Calculated properties

## hexagonal ordered Al0.125Ga0.875B2 (P6/mmm, No. 191)
DFT (PBEsol) results
remark: doubtful: the cell and its end members may not have kept one structure
mixing energy relative to AlB2 and GaB2 in the P6/mmm structure: 4.866 meV/atom